First-principles data

- HgZnSe2 in Pna21, (100) surface, 7.2 Å film: BLYP+D3 electron affinity (EA) 4.06 eV
- In2AgSbTe2 (010) surface in #36, 11.8 Å film: HISS electron affinity (EA) 3.87 eV
- K2NaScF6, (100) film, about 12 Å thick, with H for the outermost F: HSE electron affinity (EA) 1.25 eV
- Fr2NaAsBr6 in Fm-3m, (110) surface, 7.8 Å film: HSE electron affinity (EA) 2.86 eV
- Ca2SiO4 (010) surface in #15, 11.0 Å film: r²SCAN electron affinity (EA) 2.43 eV
- CsHg2GaTe4 in I222, (001) surface, 18.9 Å film: HSEsol electron affinity (EA) 3.72 eV
- ordered In0.5Ga0.5F3 (11-20) surface in #148, 5.2 Å film: r²SCAN electron affinity (EA) 5.56 eV
- Sc6TeO12 (10-11) surface in #148, 11.8 Å film: GGA-PBEsol electron affinity (EA) 3.44 eV